DFT results

compound, case, theory, remark, result
"amorphous mixed oxide of indium, gallium and zinc in the atomic proportions 4:1:1", "O atom (bonded to 2 In and 1 Ga at 1.79 to 2.10 Å), defect-free, quenched sample 2", LAK on r²SCAN geometries, such values missed their lab check; a learned potential made the glass, ¹⁷O QCC (C_Q) 4.99 MHz
"InGaZnO4 (amorphous, low density, 4.75 g/cm³)", "O atom (bonded to 3 Ga at 1.89 to 1.92 Å), defect-free, quenched sample 8", DFT (r2SCAN), such values missed their lab check; a learned potential made the glass, ¹⁷O QCC (C_Q) 6.28 MHz; η (EFG) 0.28
"amorphous mixed oxide of indium, gallium and zinc in the atomic proportions 1:1:4", "O atom (bonded to 3 Zn; 3.01 Å from the defect) at an O vacancy holding two H (charge 0; as two H on metals; the missing O was bonded to 4 Zn; nearest metals Zn at 1.9 Å, Zn at 2.0 Å, Zn at 2.1 Å, Zn at 2.1 Å and Zn at 3.7 Å)", LAK on r²SCAN geometries, such values missed their lab check; a learned potential made the glass; includes a lasting rearrangement of the glass, ¹⁷O QCC (C_Q) -3.27 MHz
"amorphous mixed oxide of indium, gallium and zinc in the atomic proportions 10:1:1", "O atom (bonded to 2 In and 1 Ga; 3.19 Å from the defect) at an O vacancy (charge 0; the missing O was bonded to 3 In; nearest metals In at 1.4 Å, In at 2.1 Å, In at 2.2 Å, In at 3.2 Å and In at 3.6 Å)", HSE06 on r²SCAN geometries, such values missed their lab check; a learned potential made the glass, ¹⁷O QCC (C_Q) 4.88 MHz
amorphous GaZnO_x (Ga/Zn = 5/1), "O atom (bonded to 3 Ga at 1.84 to 1.93 Å) (the higher in coupling of 2 such), defect-free, quenched sample 2", LAK on r²SCAN geometries, such values missed their lab check; a learned potential made the glass, ¹⁷O QCC (C_Q) 5.26 MHz
amorphous InZnO_x (In/Zn = 5/1), "O atom (bonded to 3 In and 1 Zn; 2.65 Å from the defect) at an O vacancy holding one H (charge +1; as H on metal; the missing O was bonded to 4 In; nearest metals In at 2.2 Å, In at 2.3 Å, In at 2.5 Å, In at 2.7 Å and Zn at 2.9 Å)", DFT (r2SCAN), such values missed their lab check; a learned potential made the glass, ¹⁷O QCC (C_Q) -1.89 MHz; η (EFG) 0.85
"amorphous mixed oxide of indium, gallium and zinc in the atomic proportions 1:3:6", "O atom (bonded to 1 In, 2 Ga and 1 Zn at 1.84 to 2.37 Å), defect-free, quenched sample 3", DFT (r2SCAN), such values missed their lab check; a learned potential made the glass, ¹⁷O QCC (C_Q) 3.26 MHz; η (EFG) 0.86
amorphous GaZnO_x (Ga/Zn = 1/2), "O atom (bonded to 2 Ga and 2 Zn; 3.36 Å from the defect) at an O vacancy holding two H (charge 0; as two H on metals; the missing O was bonded to 1 Ga and 3 Zn; nearest metals Zn at 1.6 Å, Ga at 1.9 Å, Zn at 1.9 Å, Zn at 3.0 Å and Zn at 3.2 Å)", DFT (r2SCAN), such values missed their lab check; a learned potential made the glass, ¹⁷O QCC (C_Q) 3.57 MHz; η (EFG) 0.37
"amorphous mixed oxide of indium, gallium and zinc in the atomic proportions 3:1:2", "O atom (bonded to 3 In and 1 Zn at 1.91 to 2.29 Å), defect-free, quenched sample 3", HSE06 on r²SCAN geometries, such values missed their lab check; a learned potential made the glass, ¹⁷O QCC (C_Q) -1.69 MHz
amorphous InGaO_x (In/Ga = 1/1), "O atom (bonded to 1 In and 2 Ga; 3.62 Å from the defect) at an O vacancy holding one H (charge -1; as H on metal; the missing O was bonded to 1 In and 2 Ga; nearest metals In at 1.5 Å, Ga at 1.7 Å, Ga at 2.7 Å, Ga at 3.5 Å and In at 3.7 Å)", HSE06 on r²SCAN geometries, "such values missed their lab check; a learned potential made the glass; metals trap two of the electrons, and in HSE06 such forms are almost never as stable as charge +1", ¹⁷O QCC (C_Q) 5.75 MHz
amorphous In-Ga-Zn oxide (In:Ga:Zn = 5:1:3), "O atom (bonded to 2 In and 1 Zn; to 2 In and 2 Zn without the defect; 1.71 Å from the defect) at an O vacancy holding two H (charge +2; as one H on metal and a hydroxyl; the missing O was bonded to 3 In and 1 Zn; nearest metals In at 2.1 Å, In at 2.1 Å, In at 2.6 Å, Zn at 2.7 Å and In at 3.6 Å)", DFT (r2SCAN), such values missed their lab check; a learned potential made the glass; includes a lasting rearrangement of the glass, ¹⁷O QCC (C_Q) 3.40 MHz; η (EFG) 0.50
"amorphous mixed oxide of indium, gallium and zinc in the atomic proportions 1:3:2", "O atom (bonded to 2 In and 1 Ga; 2.44 Å from the defect) at an O vacancy holding two H (charge 0; as two H on metals; the missing O was bonded to 2 Ga and 1 Zn; nearest metals Ga at 1.7 Å, Zn at 2.0 Å, Ga at 2.0 Å, Ga at 3.1 Å and In at 3.4 Å)", HSE06 on r²SCAN geometries, such values missed their lab check; a learned potential made the glass, ¹⁷O QCC (C_Q) 4.78 MHz
glassy In2O3, "O atom (bonded to 3 In; 1.92 Å from the defect) at interstitial H (charge -1; as a hydroxyl; nearest metals In at 2.7 Å, In at 2.8 Å, In at 2.9 Å, In at 3.0 Å and In at 3.1 Å)", HSE06 on r²SCAN geometries, "such values missed their lab check; a learned potential made the glass; it may ionize in a larger cell; metals trap two of the electrons, and in HSE06 such forms are almost never as stable as charge +1", ¹⁷O QCC (C_Q) 5.07 MHz
"amorphous mixed oxide of indium, gallium and zinc in the atomic proportions 3:2:1", "O atom (bonded to 2 In and 1 Ga at 1.86 to 2.11 Å) (the lower in coupling of 2 such), defect-free, quenched sample 2", HSE06 on r²SCAN geometries, such values missed their lab check; a learned potential made the glass, ¹⁷O QCC (C_Q) 5.51 MHz
amorphous In-Ga oxide (In:Ga = 3:1), "O atom (bonded to 3 In at 2.08 to 2.10 Å), defect-free, quenched sample 4", DFT (r2SCAN), such values missed their lab check; a learned potential made the glass, ¹⁷O QCC (C_Q) 6.16 MHz; η (EFG) 0.23
amorphous InZnO_x (In/Zn = 1/3), "O atom (bonded to 2 In and 2 Zn at 1.95 to 2.20 Å), defect-free, quenched sample 1", r²SCAN with semicore states, such values missed their lab check; a learned potential made the glass, ¹⁷O QCC (C_Q) 2.84 MHz
"amorphous mixed oxide of indium, gallium and zinc in the atomic proportions 4:2:3", "O atom (bonded to 1 In, 1 Ga and 1 Zn at 1.95 to 2.07 Å), defect-free, quenched sample 6", HSE06 on r²SCAN geometries, such values missed their lab check; a learned potential made the glass, ¹⁷O QCC (C_Q) 3.66 MHz
amorphous GaZnO_x (Ga/Zn = 1/1), "O atom (neighbours Ga at 1.83 Å (which has 4 O), Ga at 1.85 Å (4 O), Zn at 1.99 Å (4 O); 2.5 Å from the defect) at interstitial H (charge -1; as H on metal; nearest metals Zn at 1.6 Å, Zn at 1.9 Å, Ga at 2.2 Å, Ga at 3.0 Å and Ga at 3.1 Å)", DFT (r2SCAN), such values missed their lab check; a learned potential made the glass; usually not the lowest form at this charge, ¹⁷O QCC (C_Q) 5.35 MHz; η (EFG) 0.58
"amorphous mixed oxide of indium, gallium and zinc in the atomic proportions 2:1:1", "O atom (neighbours Ga at 1.85 Å (which has 4 O), Zn at 1.90 Å (4 O), In at 2.22 Å (4 O), In at 2.32 Å (6 O); 3.49 Å from the defect) at an O vacancy holding one H (charge +1; as H on metal; the missing O was bonded to 1 In and 2 Ga; nearest metals In at 1.9 Å, Ga at 2.4 Å, Ga at 2.7 Å, Zn at 3.2 Å and Zn at 3.3 Å)", DFT (r2SCAN), "such values missed their lab check; a learned potential made the glass; the sign means little, as η is near 1", ¹⁷O QCC (C_Q) 0.62 MHz; η (EFG) 0.77
"amorphous mixed oxide of indium, gallium and zinc in the atomic proportions 1:4:1", "O atom (bonded to 1 In and 2 Ga; 3.84 Å from the defect) at an O vacancy holding one H (charge +1; as H on metal; the missing O was bonded to 3 Ga; nearest metals Ga at 1.8 Å, Ga at 2.0 Å, Ga at 2.1 Å, Ga at 2.8 Å and Ga at 3.4 Å)", LAK on r²SCAN geometries, such values missed their lab check; a learned potential made the glass, ¹⁷O QCC (C_Q) 3.77 MHz
amorphous InZnO_x (In/Zn = 1/2), "O atom (bonded to 2 In and 3 Zn; 3.41 Å from the defect) at interstitial H (charge -1; as a hydroxyl; nearest metals Zn at 2.5 Å, Zn at 2.5 Å, Zn at 2.6 Å, Zn at 2.6 Å and In at 2.7 Å)", LAK on r²SCAN geometries, "such values missed their lab check; a learned potential made the glass; it may ionize in a larger cell; metals trap two of the electrons, and in HSE06 such forms are almost never as stable as charge +1", ¹⁷O QCC (C_Q) 2.69 MHz
amorphous In-Ga oxide (In:Ga = 1:5), "O atom (bonded to 1 In and 2 Ga at 1.84 to 2.13 Å), defect-free, quenched sample 2", HSE06 on r²SCAN geometries, such values missed their lab check; a learned potential made the glass, ¹⁷O QCC (C_Q) 5.62 MHz
"amorphous mixed oxide of indium, gallium and zinc in the atomic proportions 2:2:1", "O atom (bonded to 2 In and 1 Ga at 1.88 to 2.18 Å), defect-free, quenched sample 1", HSE06 on r²SCAN geometries, such values missed their lab check; a learned potential made the glass, ¹⁷O QCC (C_Q) 5.22 MHz
amorphous InGaO_x (In/Ga = 2/1), "O atom (bonded to 2 In and 1 Ga; 2.63 Å from the defect) at interstitial H (charge -1; as H on metal; nearest metals Ga at 1.5 Å, Ga at 2.6 Å, Ga at 2.9 Å, In at 2.9 Å and In at 3.3 Å)", DFT (r2SCAN), such values missed their lab check; a learned potential made the glass; usually not the lowest form at this charge; includes a lasting rearrangement of the glass, ¹⁷O QCC (C_Q) 3.21 MHz; η (EFG) 0.33